GGA-PBEsol gives the (100) facet of Ga2AlSbAs2 (No. 119) (8.2 Å thick layer) a surface energy γ of 0.7 J/m2.